Computed values

PBEsol predicts that the band of the torsion of OH bonded to Si (mixed with the motion of the slab's own bonds; 6 modes per cell) on Si(111)–OH at 100% coverage of the Si atop sites (1.2 nm² cell) (remark: not checked against measurements; an idealized termination) has an integrated IR absorption intensity per cell, polarised along the surface normal of 0.0 km/mol.

PBEsol predicts that the band of the antisymmetric Si-Cl stretch of Cl bonded to Si (3 modes per cell) at the reacting site after the step O-H* + Si2Cl6 → O-Si(SiCl3)Cl2* + HCl (SiCl3 = trichlorosilyl) on a-SiO<sub>2</sub> surface at a coverage of 4.1 OH/nm² (1.5 nm² cell) (remark: not checked against measurements; one small patch, and a learned potential made the glass; the product may have lower forms; rough, from few k-points) has an integrated IR absorption intensity per cell, summed over both in-plane polarisations of 350 km/mol.